Q: What does MACE-MPA-0 (machine-learned potential) give for hexagonal TaNbP₂ in P6̄m2?
A: The cell volume per atom is 15.5 Å³ per atom.